TaTiSiGe (Pmm2, orthorhombic) | GGA-PBE | cell parameter a 2.970 Å | unit cell dimension b 4.204 Å | unit-cell edge length c 5.156 Å | crystallographic density D$_{x}$ 8.500 g/cm^3 | mean nearest-neighbour (NN) spacing 2.696 Å | average distance between Ta and its 12 nearest neighbours 2.853 Å
CoPtNi4Cu2 (P3m1), 2 + 2 superlattice | GGA-PBEsol | density of states within about 0.4 eV of the Fermi energy 1.221 states/eV per atom | DOS spin polarization near E$_{F}$ -61.03 % | highest spin moment of any atom 1.711 μ_B
In$_{2}$CuAgSe$_{4}$ (I$\bar{4}$, tetragonal) | AM05 | mean atomic volume 26.6 A^3/atom
NbTaPSbS$_{2}$ (Pm, monoclinic), (2+2) SL | GGA-PBE (remark: doubtful: the average over energy may be far from the value at the Fermi level itself, and can even change the other way) | density of states within about 0.4 eV of the Fermi energy 0.388 states/eV per atom
FeBr2, sheet | HSE06 | net magnetic moment μ 1.33 μ_B/atom
Si$_{3}$H, two-dimensional crystal, bilayer, 0° twist, H at the hollow site | rev-vdW-DF2 | cell parameter a 3.851 Å | vertical height h between the lowest and highest atoms 21.36 Å | center-to-center interlayer distance 11.25 Å
PtFeNi$_{6}$ (R$\bar{3}$m, rhombohedral), (2+2) SL | EAM (force field) | mean atomic volume 11.2 A^3/atom
NbTaCN (P$\bar{6}$m2, hexagonal), (2+2) SL | MS2 | density of states within about 0.4 eV of the Fermi energy 0.472 states/eV per atom